Calculated properties

## glassy InGaZnO$_4$, O atom (bonded to 1 In, 1 Ga and 1 Zn; to 1 In, 1 Ga and 2 Zn without the defect; 2.51 Å from the defect) at an O vacancy (charge 0; the missing O was bonded to 3 In and 1 Ga; nearest metals In at 1.5 Å, In at 2.1 Å, Ga at 2.5 Å, In at 2.8 Å and Ga at 3.5 Å)
LAK on r2SCAN geometries results
remark: such values missed their lab check; a learned potential made the glass
oxygen-17 quadrupolar coupling C_Q: 5.33 MHz

## hexagonal VSi$_2$ (P6$_2$22, no. 180), O interstitial defect
r2SCAN + defect scattering theory results
remark: not checked against measurements; only the initial slope, as a whole at.% may add far less
Δρ$_0$,avg/c in the dilute limit: 49.3 μΩ cm per at.%
Δρ$_0$,a/c in the dilute limit: 56.9 μΩ cm per at.%
specific residual resistivity along the c axis (dilute limit): 34.0 μΩ cm per at.%

## Si(110) with adsorbed H covering the rest of the surface, band of the Ge-Si stretch of SiH3 bonded to Ge (2 modes per cell) at the reacting site after the step Si2H6(g) → SiH3* + SiH3* (at two bonded surface atoms (bare Ge and bare Ge)), 1.3 nm² surface cell
rev-vdW-DF2 results
remark: the product may have lower forms
intensity-weighted harmonic frequency ΣI_iω_i/ΣI_i: 324 cm-1

## Br–Sb pair (neutral atoms, isolated), lowest-energy spin-unrestricted solution found
scalar-relativistic Hartree-Fock results
remark: unlike r2SCAN's
net number of unpaired electrons at 0.6 Å: 2

## Al(CH$_3$)$_3$* + RhCl(CO)$_2$* → Al(CH$_3$)$_3$Cl* + Rh(CO)$_2$* on RhAl(110) (Al/Rh termination)
optB88-vdW//rev-vdW-DF2 results
remark: this method puts whole depositions too far uphill; a pose with a barely broken bond is lower
energy of reaction with all species adsorbed separately: -0.24 eV

## a-Ga$_2$O$_3$:H_i, q = +1, O–H group with O–Ga = 1.96, 2.15, 2.25 Å and H···O = 1.99 Å to the next O
r²SCAN results
remark: a learned potential made the glass; this method's wavenumbers just missed their lab check
calculated harmonic O-H stretch frequency: 3502 cm-1
O-H bond length: 0.979 Å
Bader charge of H: 0.62 e

## fcc Ir, substitutional Sn atom complexed with a single vacancy, ground-state configuration along the migration path
GGA-PBEsol results
remark: this method missed its lab check
relaxation volume: -0.4 Å³

## unsupported 6-cation-layer ZrO$_2$ (-111) slab cleaved from the monoclinic P21/c phase, bare, doped with 1 Ge for Zr per 44 Å² cell, dopants in the second cation layer
r2SCAN on r2SCAN+rVV10 geometries results
remark: not checked against measurements
reaction energy for Ge doping that consumes rutile GeO$_2$ and yields monoclinic ZrO$_2$: 1.080 eV per Ge
vacuum-level offset of the doped film minus that of the undoped film (dopant-side face relative to the opposite face): -0.08 eV